DFT results

Task: estimate the DFT (PBEsol) result for the Σ7 (321)[-111] symmetric tilt grain boundary in fcc Al (stretched perpendicular to the GB plane at 0 K, in-plane lattice parameters fixed, bicrystal of 52 sites, 4.9 Å minimum width, GBs 14 Å apart, energy cutoff of 450 eV, strain measured from the undoped bicrystal length, tension taken as positive) (remark: not fully relaxed).
Answer: normal stress (at 19.5% strain) 6.3 GPa and normal stress (at 21% strain) 6.5 GPa

Task: estimate the RPBE result for interstitial B at the Σ7 (321)[-111] symmetric tilt grain boundary in bcc W (60-site bicrystal, 5.5 Å wide at its narrowest, GBs every 13 Å, one B atom per 0.38 nm² of GB, strained along the GB normal at 0 K with lateral lattice constants fixed, ε = 0 at the pristine bicrystal length, positive = tensile).
Answer: normal stress (at 15.75% strain) 30.7 GPa

Task: estimate the DFT (PBEsol) result for the Pb_Cu substitutional defect at the Σ5(310)[001] STGB in fcc Cu (40-site bicrystal, 3.6 Å wide at its narrowest, GBs every 12 Å, one Pb atom per 0.20 nm² of GB, strained along the GB normal at 0 K with lateral lattice constants fixed, ε = 0 at the pristine bicrystal length, positive = tensile).
Answer: normal stress (at 0% strain) -7.2 GPa, normal stress (at 3% strain) -1.4 GPa, normal stress (at 6% strain) 3.5 GPa, normal stress (at 9% strain) 7.3 GPa, normal stress (at 12% strain) 10.0 GPa and normal stress (at 15% strain) 11.9 GPa

Q: What does RPBE give for the Σ7 (321)[-111] symmetric tilt grain boundary in bcc Mo (stretched perpendicular to the GB plane at 0 K, in-plane lattice parameters fixed, bicrystal of 30 sites, 2.7 Å minimum width, GBs 13 Å apart, energy cutoff of 450 eV, strain measured from the undoped bicrystal length, tension taken as positive) (remark: not fully relaxed)?
A: The normal stress (at 15% strain) is 14.2 GPa.